Simulation summary

We ran LAK on r2SCAN geometries on an O atom (bonded to 2 In, 1 Ga and 1 Zn at 2.03 to 2.17 Å) in melt-quenched amorphous InGaZnO4 (quench rate 270 K/ps) (non-defective cell, melt-quench realization 1) (remark: such values missed their lab check; a learned potential made the glass) and found that its ¹⁷O QCC (C_Q) is -0.80 MHz.